Simulation summary

When a surface O atom (bonded to 3 Hf, and to Si of the adsorbate; 1.3 Å below the adsorbate-free surface's top heavy atom) beside the adsorbed product of the step O-H* + Si(nPr)(OMe)3 → O-Si(nPr)(OMe)2* + MeOH on (-111)-oriented monoclinic HfO2 after surface hydroxylation (2.3 × 10¹⁴ terminal and 2.3 × 10¹⁴ bridging OH groups/cm²) (surface concentration Γ = 0.76 nm⁻²) is calculated with r²SCAN+rVV10 (remark: the product may have lower forms), the minimum O–Hf bond length is 2.21 Å, the longest O–Hf bond length is 2.26 Å and the O–Si(ads) bond length is 1.86 Å.